Computed values

We ran PBEsol on a free-standing 2D crystal of Mo1 S2 Ta1 Te2 and found that its mean nearest-neighbour distance is 2.514 Å, its z_max − z_min of the atomic positions is 3.365 Å, its a is 3.407 Å, its lattice parameter b is 5.908 Å and its average distance from the Ta site to its 3 nearest neighbors is 2.418 Å.

When Cs1 La1 S2 (R-3m, no. 166) (+3% (0001) biaxial strain, out-of-plane dimension fixed) is calculated with PBEsol, the mean nearest-neighbour distance is 3.093 Å, the shortest bond length from Cs to its first coordination sphere is 3.575 Å and the longest Cs bond length in the first coordination shell is 3.575 Å.

When a free-standing 2D crystal of Mo2 Se3 Ta2 Te5 (lattice parameters set to Mo2V2Se3Te5 values) is calculated with PBE+D3(BJ), the mean nearest-neighbour distance is 2.682 Å, the z_max − z_min of the atomic positions is 10.92 Å and the average distance from the Ta site to its 8 nearest neighbors is 2.777 Å.

When a sheet of Zn2SeTe (on the lattice of Sn2SeTe) is calculated with PBEsol (remark: doubtful: a control may not isolate what it is meant to, or may not be quite as described), the mean nearest-neighbour distance is 2.526 Å, the z_max − z_min of the atomic positions is 3.254 Å and the average distance from the Zn site to its 5 nearest neighbors is 2.639 Å.

When MoWO4 (Pc) (on the lattice of HfWO4) is calculated with PBE, the mean nearest-neighbour distance is 2.051 Å and the average distance from the Mo site to its 7 nearest neighbors is 2.137 Å.

When O5 Pb3 Ti1 (I4/mcm, no. 140) (lattice parameters set to Ba3TiO5 values) is calculated with PBEsol, the mean nearest-neighbour distance is 2.154 Å and the mean distance between the Pb site and its first-shell neighbors is 2.920 Å.

We ran PBEsol on SnO2 (Pbcn) (on the lattice of PbO2) and found that its mean nearest-neighbour distance is 2.141 Å and its average distance from the Sn site to its 6 nearest neighbors is 2.164 Å.

When LaSc2RuO6 (R3) (+2.25% shear strain between [0001] and [1-100]) is calculated with PBEsol, the mean nearest-neighbour distance is 2.058 Å, the shortest bond length from Ru to its first coordination sphere is 2.017 Å and the longest Ru bond length in the first coordination shell is 2.176 Å.

We ran PBE on As1 Ga1 In1 Sb1 (Pm, no. 6) (sheared by +4.5% between the [100] and [010] axes) and found that its mean nearest-neighbour distance is 2.609 Å, its shortest bond length from In to its first coordination sphere is 2.653 Å and its longest In bond length in the first coordination shell is 2.827 Å.

We ran rev-vdW-DF2 on CrMoO6 (P21/m) (-2.25% biaxial strain in the (001) plane, other dimensions held) and found that its mean nearest-neighbour distance is 1.704 Å, its shortest bond length from Mo to its first coordination sphere is 1.684 Å and its longest Mo bond length in the first coordination shell is 1.897 Å.

We ran PBE+D3(BJ) on Cl6 Mg2 Zn1 (C2/m, no. 12) (lattice parameters set to Mg2CdCl6 values) and found that its mean nearest-neighbour distance is 2.514 Å and its average distance from the Zn site to its 6 nearest neighbors is 2.505 Å.

When Be1 O4 Te1 (I-4, no. 82) (sheared by +3.6% between the [100] and [001] axes) is calculated with r2SCAN, the mean nearest-neighbour distance is 1.655 Å, the shortest bond length from Te to its first coordination sphere is 1.816 Å and the longest Te bond length in the first coordination shell is 1.817 Å.

When Br6 Ce1 La1 (P-6, no. 174) (uniaxial strain ∥ [11-20]: +2%, transverse dimensions constant) is calculated with PBE, the mean nearest-neighbour distance is 3.078 Å, the shortest bond length from Br to its first coordination sphere is 3.065 Å and the longest Br bond length in the first coordination shell is 3.751 Å.

When Al1 In2 P2 Sb1 (P3m1, no. 156) (lattice parameters set to In2AlAs2Sb values) is calculated with PBEsol, the mean nearest-neighbour distance is 2.560 Å and the average distance from the P site to its 4 nearest neighbors is 2.574 Å.

When S7 Se1 Sn5 Zn3 (P3m1, no. 156) (lattice parameters set to Cd5Zn3S7Se values) is calculated with PBE, the mean nearest-neighbour distance is 2.489 Å and the average distance from the Sn site to its 4 nearest neighbors is 2.655 Å.

We ran rev-vdW-DF2 on Bi2 Ge1 Sn1 Te5 (R3m, no. 160) (sheared by +4.5% between the [1-100] and [0001] axes) and found that its mean nearest-neighbour distance is 3.022 Å, its shortest bond length from Te to its first coordination sphere is 2.859 Å and its longest Te bond length in the first coordination shell is 3.411 Å.

When W3MoSi8 (Cmmm) (+1% biaxial strain in the (100) plane, other dimensions held) is calculated with r2SCAN, the mean nearest-neighbour distance is 2.603 Å, the shortest bond length from W to its first coordination sphere is 2.615 Å and the longest W bond length in the first coordination shell is 2.645 Å.

We ran PBEsol on Cd1 S1 Se1 Zn1 (Pmc2_1, no. 26) (uniaxial strain ∥ [010]: +2.4%, transverse dimensions constant) and found that its mean nearest-neighbour distance is 2.438 Å, its shortest bond length from Cd to its first coordination sphere is 2.546 Å and its longest Cd bond length in the first coordination shell is 2.628 Å.

When rubidium bromide (Fm-3m, no. 225) (lattice parameters set to RbI values) is calculated with r2SCAN, the mean nearest-neighbour distance is 3.702 Å and the average distance from the Br site to its 6 nearest neighbors is 3.702 Å.

We ran r2SCAN on ordered GaP0.6Sb0.4 (R3m, no. 160) (lattice parameters set to In5P3Sb2 values) and found that its mean nearest-neighbour distance is 2.586 Å and its average distance from the Ga site to its 4 nearest neighbors is 2.674 Å.

When Co1 Fe2 Mn1 Ni8 (Pmm2, no. 25) (uniaxial strain ∥ [010]: +2.4%, transverse dimensions constant) is calculated with PBE, the mean nearest-neighbour distance is 2.490 Å, the shortest bond length from Co to its first coordination sphere is 2.447 Å and the longest Co bond length in the first coordination shell is 2.587 Å.

When Co2 Li3 O6 V1 (C2/m, no. 12) (uniaxial strain ∥ [010]: -3%, transverse dimensions constant) is calculated with PBEsol, the mean nearest-neighbour distance is 1.950 Å, the shortest bond length from V to its first coordination sphere is 1.961 Å and the longest V bond length in the first coordination shell is 1.973 Å.

When Al1 As1 In1 Sb1 (R3m, no. 160) (lattice parameters set to GaAlAsSb values) is calculated with PBE, the mean nearest-neighbour distance is 2.507 Å and the average distance from the In site to its 4 nearest neighbors is 2.643 Å.

We ran PBEsol on a sheet of AlSb (+1.5% uniaxial strain in its plane, at right angles to a shortest lattice vector, other dimensions held) and found that its mean nearest-neighbour distance is 2.794 Å, its z_max − z_min of the atomic positions is 5.899 Å, its shortest bond length from Al to its first coordination sphere is 2.777 Å and its longest Al bond length in the first coordination shell is 2.812 Å.